First-principles data

r²SCAN run on ordered Mg0.25Zn0.75Se [P-43m], substitutional Mo on the Zn site, atomically ordered alloy finished: QTAIM charge of the Mo atom with the defect in the +2 charge state = 1.31 e, QTAIM charge of the Mo atom with the defect in the +1 charge state = 1.18 e, QTAIM charge of the Mo atom with the defect in the -1 charge state = 0.67 e